First-principles data

When Pb2AlTaO6 (P4/mmm) (+1% biaxial strain in the (001) plane) is calculated with PET-OMAD-S+D3(BJ) (machine-learned potential), the E_strain is 2.781 meV atom⁻¹ and the mean in-plane stress σ∥ (positive = tensile) is 3.676 GPa.
We ran PET-OMAD-S+D3(BJ) (machine-learned potential) on rhombohedral InGaZnO4 (R3m, #160) (-1.2% uniaxial strain along [0001]) and found that its E_strain is 0.928 meV atom⁻¹ and its uniaxial stress (tension positive) is -2.151 GPa.
When orthorhombic PtNiSi2 (Pmn21, #31) (-1% uniaxial strain along [010]) is calculated with SevenNet-0 (machine-learned potential), the E_strain is 0.438 meV atom⁻¹ and the uniaxial stress (tension positive) is -1.022 GPa.
When tetragonal BeGeP2 (I-42d, #122) (+1.5% uniaxial strain along [001]) is calculated with PBEsol, the E_strain is 1.516 meV atom⁻¹ and the uniaxial stress (tension positive) is 1.922 GPa.
When Be3B2O6 (P42/mnm) (-3% uniaxial strain along [100]) is calculated with PBEsol, the E_strain is 4.400 meV atom⁻¹ and the uniaxial stress (tension positive) is -6.953 GPa.
We ran PBE on cubic Sr2HfTiO6 (Fm-3m, #225) (-1.2% uniaxial strain along [001]) and found that its E_strain is 1.858 meV atom⁻¹ and its uniaxial stress (tension positive) is -3.637 GPa.
When L11 PtPd (-1% biaxial strain in the (0001) plane) is calculated with EAM (force field), the E_strain is 3.517 meV atom⁻¹ and the mean in-plane stress σ∥ (positive = tensile) is -3.878 GPa.
When orthorhombic Si2GeSn (Pmm2, #25) (+2% biaxial strain in the (001) plane) is calculated with LDA, the E_strain is 6.907 meV atom⁻¹ and the mean in-plane stress σ∥ (positive = tensile) is 2.363 GPa.
When tetragonal Ge5SiN8 (I-4, #82) (+2.25% shear strain between [100] and [001]) is calculated with r2SCAN, the E_strain is 2.973 meV atom⁻¹ and the shear stress component is 3.861 GPa.
When trigonal HfSiC2 (P3m1, #156) (-2% uniaxial strain along [0001]) is calculated with AM05, the E_strain is 2.205 meV atom⁻¹ and the uniaxial stress (tension positive) is -2.587 GPa.
When rhombohedral HgZn4S5 (R3m, #160) (+1% uniaxial strain along [1-100], other dimensions held) is calculated with Stillinger-Weber (force field), the E_strain is 0.747 meV atom⁻¹ and the uniaxial stress (tension positive) is 1.176 GPa.
When rhombohedral Y2O3 (R-3c, #167) (-1.5% biaxial strain in the (0001) plane) is calculated with PBEsol, the E_strain is 6.176 meV atom⁻¹ and the mean in-plane stress σ∥ (positive = tensile) is -4.641 GPa.
When monoclinic TiTa4VC4 (C2/m, #12) (+2% biaxial strain in the (001) plane, other dimensions held) is calculated with PET-OMat-S (machine-learned potential), the E_strain is 16.69 meV atom⁻¹ and the mean in-plane stress σ∥ (positive = tensile) is 10.45 GPa.
We ran PBEsol on monoclinic Cd4SSe2Te (Pm, #6) (+2.25% biaxial strain in the (010) plane) and found that its E_strain is 6.414 meV atom⁻¹ and its mean in-plane stress σ∥ (positive = tensile) is 1.630 GPa.
We ran PBE on orthorhombic HfZrTi2O8 (C222, #21) (+2% biaxial strain in the (100) plane) and found that its E_strain is 5.996 meV atom⁻¹ and its mean in-plane stress σ∥ (positive = tensile) is 3.794 GPa.
We ran PET-MAD-S 1.6 (machine-learned potential) on tetragonal MgAg2GeTe4 (I-4, #82) (-2.4% biaxial strain in the (001) plane, other dimensions held) and found that its E_strain is 11.05 meV atom⁻¹ and its mean in-plane stress σ∥ (positive = tensile) is -2.433 GPa.
When monoclinic Ti5CN4 (C2/m, #12) (-1% biaxial strain in the (001) plane) is calculated with GFN1-xTB (tight binding), the E_strain is 2.164 meV atom⁻¹ and the mean in-plane stress σ∥ (positive = tensile) is -4.206 GPa.
When Sc7InN8 (P2/m) (-3.6% uniaxial strain along [001], other dimensions held) is calculated with PET-OMAD-S (machine-learned potential), the E_strain is 19.09 meV atom⁻¹ and the uniaxial stress (tension positive) is -15.24 GPa.
When tetragonal CuAl2 (I4/mmm, #139) (+1.2% biaxial strain in the (001) plane) is calculated with MACE-MPA-0 (machine-learned potential), the E_strain is 1.811 meV atom⁻¹ and the mean in-plane stress σ∥ (positive = tensile) is 1.628 GPa.
We ran PET-OMat-S (machine-learned potential) on orthorhombic Ca3Ga8 (Immm, #71) (+2% biaxial strain in the (001) plane, other dimensions held) and found that its E_strain is 5.755 meV atom⁻¹ and its mean in-plane stress σ∥ (positive = tensile) is 1.991 GPa.
We ran CHGNet 0.3.0 (machine-learned potential) on hexagonal GaI3O9 (P63, #173) (+3.6% biaxial strain in the (0001) plane) and found that its E_strain is 4.393 meV atom⁻¹ and its mean in-plane stress σ∥ (positive = tensile) is 1.289 GPa.
When rock-salt AgCl (Fm-3m, #225) (-1.5% biaxial strain in the (110) plane) is calculated with PBE, the E_strain is 1.070 meV atom⁻¹ and the mean in-plane stress σ∥ (positive = tensile) is -0.489 GPa.
We ran PBEsol on triclinic Hf3ZrO8 (P1, #1) (+1% biaxial strain in the (001) plane) and found that its E_strain is 2.774 meV atom⁻¹ and its mean in-plane stress σ∥ (positive = tensile) is 4.370 GPa.
When monoclinic Sn4Si4C5Ge3 (Pm, #6) (-2.25% biaxial strain in the (100) plane, other dimensions held) is calculated with PET-OMat-S (machine-learned potential), the E_strain is 13.14 meV atom⁻¹ and the mean in-plane stress σ∥ (positive = tensile) is -5.640 GPa.
When tetragonal Ba2SnTiO6 (P4/mmm, #123) (+4.5% biaxial strain in the (001) plane) is calculated with PET-OMat-S (machine-learned potential), the E_strain is 43.86 meV atom⁻¹ and the mean in-plane stress σ∥ (positive = tensile) is 10.33 GPa.
When monoclinic Cu2SnS3 (Cc, #9) (-3% biaxial strain in the (001) plane) is calculated with PW91, the E_strain is 14.75 meV atom⁻¹ and the mean in-plane stress σ∥ (positive = tensile) is -3.833 GPa.
When cubic CoAl (P213, #198) (+0.5% uniaxial strain along [001]) is calculated with PBE, the E_strain is 0.270 meV atom⁻¹ and the uniaxial stress (tension positive) is 1.228 GPa.
When monoclinic InCu7O4 (P2/m, #10) (+1.5% uniaxial strain along [001]) is calculated with PBE, the E_strain is 0.358 meV atom⁻¹ and the uniaxial stress (tension positive) is 0.620 GPa.
We ran CHGNet 0.3.0 (machine-learned potential) on monoclinic ScAl3O6 (Cm, #8) (+3.6% biaxial strain in the (100) plane, other dimensions held) and found that its E_strain is 30.15 meV atom⁻¹ and its mean in-plane stress σ∥ (positive = tensile) is 11.74 GPa.
When cubic TlI (Fm-3m, #225) (-0.5% biaxial strain in the (001) plane) is calculated with WC, the E_strain is 0.396 meV atom⁻¹ and the mean in-plane stress σ∥ (positive = tensile) is -0.327 GPa.
When monoclinic CuGaSeTe (Cc, #9) (+1% biaxial strain in the (100) plane) is calculated with PBE, the E_strain is 1.639 meV atom⁻¹ and the mean in-plane stress σ∥ (positive = tensile) is 1.059 GPa.
We ran PET-OMAD-S (machine-learned potential) on a freestanding sheet of TiSSe (+1.2% biaxial strain in its plane) and found that its E_strain is 2.230 meV atom⁻¹ and its average in-plane stress (tensile positive) is 0.882 N/m.